1. S substituting for Al at the Σ3 (112)[1-10] symmetric tilt grain boundary in CsCl-type NiAl, 2.49 solute atoms per nm²: DFT (r2SCAN) shortest S-Ni distance 2.21 Å, shortest S-Al distance 2.62 Å, Bader charge of the S solute -0.95 e, expansion normal to the boundary, relative to the clean one -0.01 Å